{"formula": "hydroxylated (-111) face of monoclinic-phase ZrO2 bearing 4.5 bridging OH groups per square nanometer", "case": "surface Zr atom (bonded to 6 O and H; 1.8 Å below the adsorbate-free surface's top heavy atom) beside intact adsorbed SiH2(NEt2)2, surface coverage 0.75 nm⁻²", "xc": "HSE06 ΔSCF on r2SCAN+rVV10 geometries", "remark": "its lab check passed, but had no case like this; its calibration, in a metal, may not carry over; a bond of the surface opens; less sure for a transition metal in a compound", "Zr 3d5/2 BE (vs. E_vac of the adsorbate-free surface, one-point calibration to experiment) [eV]": 186.22}
{"formula": "(0001)-oriented β-Si3N4 with 6.0 NH2 and 6.0 NH surface species per nm²", "case": "band of the symmetric Si-N stretch of NH bonded to two Si (mixed with the motion of the slab's own bonds; bend of SiH bonded to two Cl and N; one mode per cell) at the reacting site after the step N-H* + SiHCl3 → N-SiHCl2* + HCl, in-plane cell area of 1.5 nm²", "xc": "rev-vdW-DF2", "remark": "such values missed their lab check in r2SCAN+rVV10; the product may have lower forms; less sure, as it couples to atoms that were held", "band position (harmonic approximation) [1/cm]": 750}
{"formula": "rock-salt MgO with 4 Be for Mg in 16 formula units", "case": "one quasi-random cell, (001) film at +2% biaxial strain, space group P1, pseudocubic axes a ≤ b", "xc": "r2SCAN+rVV10", "remark": "this method missed its lab check; r2SCAN+rVV10 missed a lab check of how strain shifts anatase's soft mode", "wavenumber of the soft transverse optical phonon polarised along c [1/cm]": 509, "Δε_soft/ε_ion along c": 0.07}
{"formula": "MoSi2", "sg": "No. 139", "case": "cobalt diffusing by the vacancy mechanism, replacing silicon, with a silicon-site vacancy as its partner", "xc": "r2SCAN", "remark": "not checked against measurements; an upper bound; activation energies built on it missed their lab check", "migration energy in the (001) plane [eV]": 0.57, "upper-bound activation energy for migration in three dimensions [eV]": 2.12}
{"formula": "Ag_i in amorphous In2O3", "case": "in charge state +2, mean value across supercells", "xc": "HSE06 on r2SCAN geometries", "remark": "not checked against measurements; a learned potential made the glass; charge or spin leaves the guest in some cells", "barrier for 10 Å migration out of its deepest site [eV]": 2.51}
{"formula": "MgZnO2(Pmc21):Si_Zn 12.5%, 2.6×10²¹ cm⁻³", "case": "long-range-ordered alloy, q = 0 dopant with periodic images, r2SCAN lattice of the undoped host, site point group m, no SOC", "xc": "TASK on r2SCAN geometries", "remark": "not checked against measurements; the host is distorted throughout the cell; the conduction band edge is ill-defined", "doping-induced energy shift of the bottom level of the split CB edge manifold [eV]": -1.731, "lowest-sublevel spectral weight of the split conduction band minimum (CBM) [%]": 38, "energy shift on doping of the second-lowest component of the split conduction band minimum [eV]": 1.208, "spectral weight of the second-lowest level of the split conduction band edge [%]": 49}
{"formula": "α-cristobalite SiO2(101) with 4.9 single silanols per nm²", "case": "gain peak (mostly the O-H stretch of OH bonded to Si) in the infrared difference spectrum (after less before, reacting groups only, field normal to the surface, 20 cm-1 line width) of the step O-HfCl3* + HCOOH → O-HfCl2(O2CH)* + HCl (earlier: HfCl4 binds at O-H and loses Cl as HCl), 1.6 nm² cell", "xc": "r2SCAN+rVV10", "remark": "not checked against measurements; the product may have lower forms", "increase in I_IR per cell, reported as one line of the same peak amplitude [km/mol]": 5.7}
{"formula": "gas-phase dissociative ionization e⁻ + Rh(iPr-amd)(C2H4) → Rh(C2H4) + iPr-amd⁺ (rearranged) + 2 e⁻", "case": "iPr-amd: N,N'-diisopropylacetamidinato", "xc": "B2GP-PLYP-D3(BJ)//ωB97X-D3(BJ)", "remark": "not checked against measurements", "thermochemical onset at 0 K [eV]": 8.84}
{"formula": "diamond(111) with one H on each top C atom", "case": "etch step (*C)2CH2 → the surface without it + CH2(g) (CH2 leaving; once the site has reacted with 1 H2), simulation cell of 0.88 nm²", "xc": "transition-state theory on r2SCAN+rVV10", "remark": "this method missed its lab check on barriers; a spin crossing wasn't calculated; the path was followed in a higher electronic state", "log10 of the barrier-crossing rate constant in s⁻¹ at 25 °C": -48.2, "log10 of the barrier-crossing rate constant in s⁻¹ at 250 °C": -21.0, "log10 of the barrier-crossing rate constant in s⁻¹ at 600 °C": -6.3}
{"formula": "B3-type GaN with cation-site occupancies of 16.7% Be and 16.7% Ge", "case": "unstressed, disorder represented by a single Ga32Be8Ge8N48 quasirandom cell", "xc": "r2SCAN+rVV10", "V/N_cation [Å^3]": 21.25}
{"formula": "N at the Cu(111)/α-quartz SiO2(0001) coincidence interface with O-terminated SiO2", "case": "1 solute per 0.66 nm², 4:1 surface unit cell match, twist angle 0°, SiO2 strain 2.8% and 2.8%", "xc": "r2SCAN", "remark": "this method missed its lab check; an idealized interface, with no sites tried inside the SiO2; the fracture surfaces are metastable; the conductor would break within itself first; the bare oxygen-rich face may have a lower form", "effect of solute on work of separation, per solute atom, Rice-Wang (positive = cohesion-enhancing, negative = embrittling), Cu-side fracture surface carrying the solute [eV]": -0.88, "change in work of separation per unit area (solute on the Cu fracture surface) [J m⁻²]": -0.21}
{"formula": "fluorinated (111) surface of cubic bixbyite In2O3 with 3.4 bridging F atoms per nm²", "case": "Si atom (in C3H9Si; bonded to 3 C, and to F of the surface) of reacted SiMe3Cl (split into C3H9FSi (with F from the slab, with no bond to the surface) and Cl (on In)), surface coverage 0.56 nm⁻²", "xc": "r2SCAN+rVV10", "remark": "other products may be lower", "length of the Si–C bond [Å]": 1.85, "silicon–fluorine bond distance to the surface [Å]": 1.66, "vertical offset Δz from the highest non-H atom of the pre-adsorption surface [Å]": 1.8}
{"formula": "Si(100)-(2×1), with one OH and one H on each dimer, and every OH on the same side of the row", "case": "band of the symmetric Mo-O stretch of O bonded to Mo (one mode per cell) at the reacting site before the step O-H* + O-MoO2Cl* → (O)2MoO2* + HCl (earlier: MoO2Cl2 binds at O-H and loses Cl as HCl), 1.2 nm² cell", "xc": "r2SCAN+rVV10", "band position (harmonic approximation) [1/cm]": 1006, "harmonic wavenumber ν̃ of the deuterated analogue (D instead of H) [1/cm]": 1005}
{"formula": "Sn-substituted Pca2₁ HfO2, 6.25% of cation sites", "case": "lattice-matched to the polar phase's (111) plane under -2% biaxial strain, own minimum-energy orientation, cation disorder from a single Hf30Sn2O64 SQS", "xc": "PBEsol", "remark": "not checked against measurements", "shortest axis of the pseudocubic unit cell [Å]": 4.987, "middle pseudocubic lattice parameter [Å]": 5.003, "long-axis lattice parameter of the pseudocubic cell [Å]": 5.188}
{"formula": "amorphous InZnO_x (In/Zn = 2/1)", "case": "O atom (bonded to 3 In; 3.72 Å from the defect) at interstitial H (charge -1; as H on metal; nearest metals Zn at 1.6 Å, Zn at 2.4 Å, In at 2.7 Å, In at 3.3 Å and In at 3.4 Å)", "xc": "r2SCAN", "remark": "such values missed their lab check; a learned potential made the glass; usually not the lowest form at this charge", "¹⁷O quadrupolar coupling constant C_Q [MHz]": 4.06, "electric field gradient asymmetry parameter": 0.39}
{"formula": "Mo", "sg": "No. 229", "case": "pair of substitutional tungsten (replacing molybdenum) and interstitial hydrogen atoms, 108-site supercell, pair distance 5.30 Å, no shared host neighbors, H coordinated to 4 Mo", "xc": "r2SCAN", "d_min(H-Mo) [Å]": 1.83}
{"formula": "cubic BN", "case": "carbon incorporated on the nitrogen sublattice (C_{N}), total spin moment of 0 μB in the +1 charge state and 1 μB in the 0 charge state", "xc": "DD-r2SCAN", "remark": "such barriers missed their lab check, and real ones can be far lower", "classical barrier for hole capture at charge state 0 (configuration-coordinate diagram) [eV]": 0.00, "hole capture barrier from Marcus theory (initial charge state 0) [eV]": 0.02}
{"formula": "hydroxylated wurtzite ZnO(10-10), with 3.0 terminal OH, 3.0 bridging OH and 3.0 H2O per nm²", "case": "surface O atom (bonded to H and Zn, and to Zr of the adsorbate; accepting an H bond from O; 0.1 Å above the adsorbate-free surface's top heavy atom) beside the adsorbed product of the step O-H* + Zr(NMe2)4 → O-Zr(NMe2)3* + HNMe2, coverage 0.75 per nm²", "xc": "HSE06 ΔSCF on r2SCAN+rVV10 geometries", "remark": "its lab check passed, but had no case like this; the product may have lower forms", "O 1s BE (vs. E_vac of the adsorbate-free surface, one-point calibration to experiment) [eV]": 536.54, "O 1s core-level shift with respect to the substrate line [eV]": 1.59}
{"formula": "the gas-phase reaction MoO2(acac)2 + C6H5OH → MoO(OC6H5)(acac)2(OH)", "case": "second reactant: a molecular model of a phenolic hydroxyl; surface modeled: an oxidised carbon mask, or a resist; acac: acetylacetonate", "xc": "r2SCAN-D4//ωB97X-D3(BJ)", "remark": "not checked against measurements", "singlet TS enthalpy relative to isolated reactants (T = 298 K) [kJ/mol]": 62.9}
{"formula": "Al(CH3CH(CH2)CH3)3 adsorbed on Al-terminated RuAl(100) precovered with 11.2 F per nm²", "case": "1.61 nm² cell", "xc": "optB88-vdW//rev-vdW-DF2", "remark": "the same calculation in rev-vdW-DF2 missed its lab check on clean surfaces; the surface itself rearranges; an adsorbed state may be short-lived; only a state on top of the layer, and a chemisorbed one may have been missed; the search may have missed a lower arrangement of the layer", "chemisorption or physisorption energy (negative if bound) [eV]": -1.40}
{"formula": "m-HfO2(-111) carrying 2.3 terminal OH/nm², 2.3 bridging OH/nm² and 2.3 H2O/nm²", "case": "reaction O-H* + Zr(NMe2)4 → O-Zr(NMe2)3* + HNMe2 (first ligand exchange), A = 1.31 nm² per surface cell", "xc": "HSE06-D3(BJ)//r2SCAN+rVV10", "remark": "not checked against measurements; includes a rearrangement after desorption; other bonds change too", "energy of desorption of the gaseous product [eV]": -0.25}
{"formula": "(111) face of bare aluminum", "case": "ordered monolayer of the thiol C18H38S (R-SH → RS* + ½ H2, R = octadecyl), packing density 4.15 molecules/nm², 2 per supercell", "xc": "r2SCAN+rVV10 on rev-vdW-DF2 geometries", "remark": "this kind of calculation missed its lab check; such changes were mostly too negative; a thicker slab binds a little more weakly", "work function change upon coating [eV]": -1.05}
{"formula": "gaseous SiEtF3", "case": "name: ethyltrifluorosilane", "xc": "G0W0@ωB97X-D3(BJ)//ωB97X-D3(BJ)", "ionisation energy of occupied level 13, counted from the highest, degenerate levels grouped [eV]": 19.9}
{"formula": "gaseous C8H20O2Si (SMILES CC(C)(C)[Si](O)(O)C(C)(C)C)", "case": "from the crystal with space group C2/c, Z = 8 per primitive cell", "xc": "rev-vdW-DF2", "dipole moment μ [D]": 0.48, "mean r(Si–O) [Å]": 1.670, "mean r(Si–C) [Å]": 1.902}
{"formula": "Rh(cod)Cp adsorbed on Rh(211) precovered with 7.9 O per nm²", "case": "1.78 nm² cell, cod: 1,5-cyclooctadiene", "xc": "rev-vdW-DF2", "shortest Rh_ads–Rh_surf distance [Å]": 2.63, "shortest C–Rh bond length between adsorbate and surface [Å]": 2.05, "maximum Rh-C bond length within the adsorbate [Å]": 2.30, "longest C–C bond in the adsorbed species [Å]": 1.54}
{"formula": "(10-14) CoCl2 with one additional CoCl2 unit", "case": "reaction Co* + THF(g) → Co(THF)* at the added Co atom (originally bonded to 4 Cl), surface area of 1.49 nm² per cell", "xc": "rev-vdW-DF2//r2SCAN+rVV10", "remark": "not checked against measurements", "ligand uptake energy (negative = exothermic) [eV]": -1.14}
{"formula": "Ge", "case": "aluminum-carbon pair (Al_{Ge}–C_{Ge}), lowest-energy configuration for each charge state", "xc": "HSE06", "isotropic elastic dipole in charge state -1 with the Fermi level at the VBM (positive for lattice expansion) [eV]": -12.2}
{"formula": "amorphous InGaO_x (In/Ga = 2/1)", "case": "In atom (neighbours O at 2.14, 2.17, 2.19, 2.23, 2.30 and 2.34 Å; nearest metal In at 3.10 Å; 2.68 Å from the defect) at interstitial H (charge +1; as a hydroxyl; nearest metals In at 2.4 Å, In at 2.4 Å, In at 2.7 Å, Ga at 2.7 Å and Ga at 2.9 Å)", "xc": "LAK on r2SCAN geometries", "remark": "such values missed their lab check, which had only other elements; a learned potential made the glass", "¹¹⁵In C_Q [MHz]": 53, "electric field gradient asymmetry parameter": 0.46}
{"formula": "the reaction Ta((CH3)3CN)(N(CH3)2)2(NH2)* → Ta((CH3)3CN)(N(CH3)2)2* + NH2* on N-terminated ε-TaN(10-11)", "xc": "harmonic transition-state theory on r2SCAN+rVV10//rev-vdW-DF2", "remark": "the same calculation in rev-vdW-DF2 missed its lab check on barriers; the barrier may be far too high, as the path may not begin at the reactant's lowest pose", "lg(k_fwd/s⁻¹) at 200 °C": 3.9, "lg(k_fwd/s⁻¹) at 300 °C": 5.6, "lg(k_fwd/s⁻¹) at 400 °C": 6.8, "300 °C reverse rate constant per site at unit coverages, log10(k/s⁻¹)": -6.2}
{"formula": "ligand redistribution SnH2Cl2(g) + BH3(g) → SnH3Cl(g) + BH2Cl(g)", "xc": "ωB97X-D3(BJ)", "length of the reacting Sn–Cl bond in the first reactant [Å]": 2.31, "Sn–Cl Mayer bond order in the first reactant (reacting bond)": 0.98, "Sn partial charge in the first reactant (Hirshfeld scheme) [e]": 0.52, "r(B-H) for the reacting bond of reactant 2 [Å]": 1.20, "Mayer bond order of the second reactant's reacting boron–hydrogen bond": 0.98, "Hirshfeld charge at the B center of the second reactant [e]": 0.18}
{"formula": "amorphous In-Ga-Zn oxide (In:Ga:Zn = 3:1:1)", "case": "In atom (bonded to 5 O; 3.71 Å from the defect) at an O vacancy with one H 2.9 Å away (charge -1; as H on metal; the missing O was bonded to 2 In, 1 Ga and 1 Zn; the metals nearest to the vacant site are In at 1.4 Å, Ga at 1.7 Å, In at 2.5 Å, Zn at 2.5 Å and In at 3.6 Å)", "xc": "LAK on r2SCAN geometries", "remark": "such values missed their lab check, which had only other elements; a learned potential made the glass; metals trap two of the electrons, and in HSE06 such forms are almost never as stable as charge +1", "¹¹⁵In C_Q [MHz]": 177}
{"formula": "B-Nb2O5", "sg": "C2/c", "case": "Co on Nb's site", "xc": "r2SCAN", "remark": "this charge state isn't settled", "Q_Bader(Co), q = +5 [e]": 1.75, "Q_Bader(Co), q = +3 [e]": 1.68, "Q_Bader(Co), q = -1 [e]": 1.71, "Q_Bader(Co), q = -2 [e]": 1.60}